DFT results

Within PBEsol ΔSCF on r2SCAN+rVV10 geometries, a surface F atom (bonded to Hf; accepting an H bond from O; 1.7 Å below the adsorbate-free surface's top heavy atom) beside intact adsorbed H2O2 on amorphous HfO2 bearing 6.7 fluorine atoms per square nanometer (areal coverage of 0.84 per square nanometer) (remark: its lab check passed, but had no case like this; one small patch, and a learned potential made the glass; the surface is metastable, as it has a lower form; a bond of the surface opens) is found to have a core-level F 1s binding energy (from the vacuum level of the adsorbate-free surface, calibrated to one measured line) of 690.95 eV.